Ru(CH₂CHCHCH₂)* + O* → Ru(CH₂CHCHCH)* + OH* on Ru(101̄5) | RPBE//rev-vdW-DF2 (remark: this method puts whole depositions too far uphill) | reaction energy relative to isolated adsorbed species, without coadsorbate interactions: 0.11 eV
wurtzite GaN [P6₃mc], vacancy-F pair (V_{Ga}–F_{N}), N↑ − N↓ equivalent to 1 μB at q = 0 and 0 μB at q = -1 | DD-r2SCAN (remark: such values missed their lab check) | structural relaxation energy of the q = 0 state from the atomic positions of the q = -1 state: 0.60 eV | Huang–Rhys factor for lattice relaxation after the charge-state change -1 → 0, evaluated in charge state 0: 14 | effective phonon energy ħΩ in charge state 0, along the 0/-1 configuration coordinate: 37 meV | structural relaxation energy of the q = -1 state from the atomic positions of the q = 0 state: 0.68 eV | Huang–Rhys factor for lattice relaxation after the charge-state change 0 → -1, evaluated in charge state -1: 15 | effective phonon energy ħΩ in charge state -1, along the 0/-1 configuration coordinate: 40 meV
anatase TiO2 with 2 Al for Ti and 2 interstitial H in 8 formula units, lowest arrangement found, stress-free, space group P21, the ideal anatase cell's axes a ≤ b | DFT (LDA) (remark: not checked against measurements; includes local shifts around the defects) | average polar displacement of Ti along a: 0.021 angstrom | average b-axis polar displacement of titanium atoms: 0.021 angstrom | average polar displacement of Ti along c: 0.000 angstrom | polarization P from ionic displacements and formal charges: 1.4 μC/cm2
second intermediate in the aqueous cleavage of the Si-O bond of Si(OH)2F-OSi(OH)3 (a cluster model of SiO2) by water (helped by H2PO4⁻), 3 further explicit waters, etchant at 1 mol/L, associative path; at this point: adduct | ωB97M-V/SMD//B3LYP-D4 | Wiberg bond order between the central Si and the leaving O: 0.53 | IAO charge on the central Si atom: 1.92 e | IAO charge on the leaving O: -1.03 e
gas-phase reaction Al(CH3CH(CH2)CH3)2(CH3) → AlH(CH3CH(CH2)CH3)(CH3) + CH3C(CH2)CH3 | r2SCAN+rVV10//PBE0-D3(BJ) (remark: the same calculation in ωB97M-V missed its lab check on main-group barriers; the saddle lies below the separated products) | enthalpy of activation at 298 K for a single step: 84.9 kJ mol⁻¹
α-cristobalite SiO2(101) with 4.9 single silanols per nm², recoil ejection of Si(OH) from the surface, Si(OH) launched as a whole with 25.19 eV along the outward normal, its Si having 3 bonds to surface O and lying 1.59 Å below the outermost atom, 1.63 nm² surface cell, T = 0 K, single trajectory | r2SCAN molecular dynamics | Δr_max of the slab atoms as the ejected Si(OH) comes clear: 2.21 angstrom
Al2 Cu1 [I4/mcm], Pd diffusing by the vacancy mechanism, occupying the Al lattice site, associated with a missing Al atom | RPBE on r2SCAN geometries (remark: the same calculation in r2SCAN missed its lab check) | diffusion activation energy at constant vacancy concentration: 0.52 eV
gas-phase dissociative electron attachment e⁻ + OtBu → tBu⁻ + O, parent molecule: tert-butoxyl radical | PBE0-D3(BJ)//ωB97X-D3(BJ) (remark: not checked against measurements) | thermodynamic threshold (T = 0 K): 4.10 eV
the gas-phase dissociation TaCl2(NMe2) → TaCl(NMe2) + Cl | CCSD(T)//ωB97X-D3(BJ) (remark: not checked against measurements; a ground state's spin is unsure) | dissociation energy at 0 K: 4.81 eV
a-Al₂O₃ slab with 7.2 surface OH per nm², reaction [C5H7O2]* + Mo(C6H6)2 → [C5H7O2]Mo(C6H6)* + C6H6 at a full inhibitor layer of acetylacetone (enol) (bound by Hacac + OH* → C5H7O2* + H2O; 3.6 per nm²), less one molecule per cell,, 1.11 nm² supercell, gas pressure 10 Pa | transition-state theory on HSE06-D3(BJ)//r2SCAN+rVV10 (remark: not checked against measurements; a lower path may exist; a structure isn't fully relaxed; an unconfirmed saddle; one patch of a glass that a learned potential made; the slab has a lower form; with estimated vibrations) | log10 of the net rate per site in s⁻¹ at 150 °C, ignoring competing reactions: -23.6 | log10 of the net rate per site in s⁻¹ at 250 °C, ignoring competing reactions: -18.9 | log10 of the net rate per site in s⁻¹ at 350 °C, ignoring competing reactions: -15.7
indium gallium oxide (amorphous, 3 In per 1 Ga), O atom (bonded to 4 In; 2.78 Å from the defect) at interstitial H (charge -1; as H on metal; nearest metals In at 1.8 Å, In at 2.1 Å, In at 3.1 Å, In at 3.5 Å and In at 3.7 Å) | LAK on r2SCAN geometries (remark: such values missed their lab check; a learned potential made the glass; usually not the lowest form at this charge) | ¹⁷O quadrupole coupling C_Q (eQV_zz/h): 1.83 MHz
H₂O₂ on clean RuAl(110), adsorbed as the whole molecule, 1.00 per square nanometre | rev-vdW-DF2 (remark: the same calculation in r2SCAN+rVV10 missed its lab check; at best metastable, as a reacted form is lower in r2SCAN+rVV10) | Ead (negative values indicate attraction to the surface): -0.72 eV
reaction SiHCl2* → SiCl2* + H* on Si-terminated ZrSi2(021) (axes c < a < b) | rev-vdW-DF2 (remark: not checked against measurements) | reaction energy relative to isolated adsorbed species, without coadsorbate interactions: -0.36 eV
N on Se's site in free-standing monolayer 1T-HfSe2 | DFT-HSE06 (remark: a carrier spreads over the cell; such sites, shapes and spins missed their lab check) | total spin magnetisation (q = 0): 1 Bohr magnetons | N–Hf bond length to the nearest neighbor (q = 0): 2.04 angstrom | N Bader charge, charge state 0: -1.67 e
gaseous RhF5, name: rhodium pentafluoride | B2GP-PLYP-D3(BJ)//ωB97X-D3(BJ) (remark: not checked against measurements) | ionisation energy (vertical): 12.89 eV | AIE: 12.58 eV | vertical electron affinity: 5.22 eV | adiabatic electron affinity (EA_a): 5.71 eV
rutile TiO2, (100) film at +3% biaxial strain, space group Pnn2, the ideal rutile cell's axes | PBEsol on r2SCAN+rVV10 geometries (remark: not checked against measurements) | a-axis Born effective charge averaged over the Ti atoms: 5.90 e | average Z*bb(Ti): 6.46 e | mean Ti Born charge Z* parallel to the c axis: 7.03 e | a-axis Born effective charge averaged over the O atoms: -2.95 e | average Z*bb(O): -3.23 e | mean O Born charge Z* parallel to the c axis: -3.51 e
pair of neutral F and Ta atoms in vacuum, lowest state found, E(AB) − E(A) − E(B) | scalar-relativistic MP2 (remark: not checked against measurements; lacks spin-orbit coupling, which matters here) | interatomic potential at 1.4 Å: -0.335 eV | interatomic potential at 1.5 Å: -3.535 eV
SrMg [Pm-3m], r2SCAN structure | LAK | Fermi velocity averaged over the Fermi surface: 6.75 ×10⁵ m/s
gallium zinc oxide (amorphous, 1 Ga per 1 Zn), O atom (bonded to 2 Ga and 1 Zn; 2.99 Å from the defect) at an O vacancy (charge 0; the missing O was bonded to 2 Ga and 1 Zn; nearest metals Zn at 1.6 Å, Ga at 1.6 Å, Ga at 2.7 Å, Zn at 3.7 Å and Ga at 3.7 Å) | DFT-r2SCAN (remark: not checked against measurements; a learned potential made the glass; with the core hole its sign may differ) | O 1s BE shift (initial state only) vs. mean O BE of the defect-free film: 0.06 eV | initial-state contribution to the O 1s binding energy shift, referenced to the same atom with no defect present: -0.33 eV
gas-phase reaction BEtCl2 → BCl2 + Et | a collision-limit estimate on PBE0-D3(BJ) (remark: not checked against measurements) | log10 of the upper limit to the high-pressure-limit rate constant (s⁻¹) at 200 °C: -26.1 | log10 of the upper limit to the high-pressure-limit rate constant (s⁻¹) at 300 °C: -18.1 | log10 of the upper limit to the high-pressure-limit rate constant (s⁻¹) at 400 °C: -12.5
amorphous sp²-bonded BN, one HF molecule, at one cell's bottleneck, in a ring of 9 B and 9 N atoms, centred 2.15 Å from the nearest atom of the undisturbed glass, closest contact H to N 1.45 Å | transition-state theory on r2SCAN+rVV10 (remark: not checked against measurements; the glass is a bond-switching model; for the intact gas, which may also react with the glass; uncertain by an order of magnitude or more; a real film may be far more permeable) | log₁₀ gas permeability in mol·m/(m²·s·Pa), that cell, dilute limit, 200 °C: -16.3 | log₁₀ gas permeability in mol·m/(m²·s·Pa), that cell, dilute limit, 400 °C: -15.9
lanthanum-doped wurtzite Al₀.₆₇Sc₀.₃₃N (8.33% of cation sites), (0001)-oriented film at -3% biaxial strain, single Al₂₈Sc₁₆La₄N₄₈ special quasirandom structure, monodomain | DFT-PBEsol (remark: not checked against measurements) | stiffness tensor element c11: 253 GPa | stiffness tensor element c12: 145 GPa | stiffness tensor element c13: 118 GPa | stiffness tensor element c33: 240 GPa | stiffness tensor element c44: 57 GPa
Co1 Nb1 Si1 [Pnma], structure optimized with r2SCAN, axes chosen so that c > a > b | r2SCAN + Boltzmann transport with a constant relaxation time (remark: this method missed its lab check on Hall coefficients for a constant mean free path; the mean Hall coefficient's sign depends on the scattering that is assumed) | ordinary low-field Hall coefficient RH for B ∥ a at 295 K (negative for electrons): -21.5 ×10⁻¹⁰ m³/C | low-field ordinary Hall constant at 295 K for a field applied along the b direction (positive if hole-like): 1.25 ×10⁻¹⁰ m³/C | weak-field ordinary Hall constant at 295 K for a c-axis field (positive if hole-like): -1.33 ×10⁻¹⁰ m³/C | 295 K ordinary Hall coeff. (low field, avg. over directions, − for electrons, + for holes): -7.20 ×10⁻¹⁰ m³/C
monoclinic HfO₂ [P2₁/c], Cu at an interstitial site (Cuᵢ), charge 0, spin 1/2, about C1 symmetry, nucleus: Cu with 4 O at 1.95 to 2.37 Å and 4 Hf at 2.57 to 2.74 Å, part of the defect and with the most spin | r2SCAN on HSE06 geometries (remark: transition-metal guests' couplings missed their lab check; this charge is never the stable one) | isotropic hyperfine coupling constant a_iso for ⁶³Cu: 2088 MHz | b(⁶³Cu) in A∥ = a + 2b: 40.7 MHz
MoSi2 [I4/mmm], C11b structure, in compression along [110], other stresses relaxed | DFT-r2SCAN | length of the most stretched Si–Si bond at 10% compressive strain: 2.675 angstrom | length of the most stretched Si–Si bond at 12% compressive strain: 2.711 angstrom | length of the most stretched Si–Si bond at 14% compressive strain: 2.755 angstrom
CH₃CH(CH₂)OH* → CH₃C(CH₂)OH* + H* on Co(0001) | harmonic transition-state theory on r2SCAN+rVV10//rev-vdW-DF2 (remark: the same calculation in rev-vdW-DF2 missed its lab check on barriers) | log10 kf(200 °C) in s⁻¹: 11.7 | log10 kf(300 °C) in s⁻¹: 11.8 | log10 kf(400 °C) in s⁻¹: 12.0 | log10 of the reverse reaction rate per site in s⁻¹ at unit coverages and 300 °C: 7.4
H/Si(001)-(2×1) with one subsurface Ge atom under the active site, reaction Ge2H6(g) + H* → GeH3* + GeH4(g) (exchange with a surface group; the molecule's Ge atom gives one of its own H atoms to the leaving group, and takes the surface's) at a surface Si atom, 2.36 nm² supercell | RPBE//r2SCAN+rVV10 (remark: not checked against measurements) | E_ads before reaction (negative = bound): 0.38 eV | energy of reaction between isolated reactants and isolated products: 0.03 eV | energy change from separated reactants to products still adsorbed on the surface: 0.12 eV | energy required to desorb the gaseous product: -0.09 eV
stepped 4H-SiC(0001̄) surface with bilayer steps, H-terminated except at the reaction site, reaction AlCl3(g) → AlCl2* + Cl* (dissociative adsorption; AlCl2 goes to the Si atom and Cl to the C atom) at an atom of a step's edge and a top atom bonded to it (bare Si and bare C), 2.62 nm² supercell | HSE06-D3(BJ)//r2SCAN+rVV10 (remark: not checked against measurements) | E_ads before reaction (negative = bound): -3.63 eV | reaction energy with the separated reactants as the zero of energy, to the product: -1.37 eV
t-ZrO₂, O-site P (P_{O}) | r2SCAN with HSE06 band edges (remark: this method missed its lab check) | maximum stable charge state, q_max: 7 e | q_min (lowest stable charge state): -1 e
the gas-phase dissociative ionization e⁻ + Pt(acac)2 → Pt(acac)⁺ + acac + 2 e⁻, acac: acetylacetonato | B2GP-PLYP-D3(BJ)//ωB97X-D3(BJ) (remark: not checked against measurements) | thermodynamic threshold (T = 0 K): 12.02 eV
gas-phase dissociation BMe(OMe) → BMe + OCH3 | B2GP-PLYP-D3(BJ)//ωB97X-D3(BJ) (remark: not checked against measurements) | dissociation energy at 0 K: 4.78 eV
polar orthorhombic (space group No. 29) ZrO₂ co-substituted with Al (12.5% of cation sites) and Si (6.25% of cation sites) plus compensating O-site vacancies (3.12% of O sites), fully relaxed, one Zr₂₆Al₄Si₂O₆₂ special quasirandom structure (SQS), single-domain, x_1 along the long axis and x_3 along P, with P referenced to fluorite | DFT-r2SCAN (remark: not checked against measurements; the polar phase is strongly distorted) | stiffness tensor element c44: 64 GPa | stiffness tensor element c55: 16 GPa | stiffness tensor element c66: 65 GPa